Simulation summary

Q: What does DFT-r2SCAN give for orthorhombic GaAlBP₃ (space group C222₁)?
A: The mass density is 3.250 g cm⁻³, the average nearest-neighbor distance ⟨dNN⟩ is 2.128 Å, the unit-cell edge length a is 5.205 Å, the b is 15.37 Å, the unit-cell edge length c is 5.122 Å and the average distance from the P site to its first coordination shell is 2.022 Å.